DFT results

## cubic GaAs
PBE results
bulk elastic modulus: 61 GPa
measured: bulk modulus = 74.8 GPa (zincblende)

## Pb2CSn (P3m1)
PET-OMAD-S (machine-learned potential) results
bulk elastic modulus: 46 GPa

## ordered Zn0.5Cd0.5CO3 (R32), superlattice, 2/2 stacking
SevenNet-l3i5+D3(BJ) (machine-learned potential) results
bulk elastic modulus: 108 GPa

## ordered Cd0.25Hg0.25Zn0.5S0.5Se0.5 (P3m1), superlattice, 1/1 stacking
Stillinger-Weber (force field) results
bulk elastic modulus: 69 GPa

## Y2CF (R-3m)
PET-MAD-S 1.6 (machine-learned potential) results
bulk elastic modulus: 70 GPa

## PdPtSi2 (P21/m), 1 + 1 superlattice
MACE-MPA-0 (machine-learned potential) results
bulk elastic modulus: 164 GPa

## Li4GaBSb2 (R-3m), superlattice, 1/1 stacking
PBE results
bulk elastic modulus: 36 GPa

## Ba2Cd2BiAsF2 (P2_1/m), superlattice, 2/2 stacking
PBE results
bulk elastic modulus: 38 GPa

## MnFeCo6 (Pmm2), superlattice, 1/1 stacking
PET-OMat-S (machine-learned potential) results
bulk elastic modulus: 77 GPa

## AlInGa4P6 (P3m1), superlattice, 1/1 stacking
GFN1-xTB (tight binding) results
bulk elastic modulus: 71 GPa

## ordered In0.5Ga0.5Sb0.75P0.25 (Cmm2), superlattice, 1/1 stacking
PET-OMAD-S (machine-learned potential) results
bulk elastic modulus: 50 GPa

## Ni2SnBi (P-3m1), superlattice, 2/2 stacking
MACE-MPA-0 (machine-learned potential) results
bulk elastic modulus: 91 GPa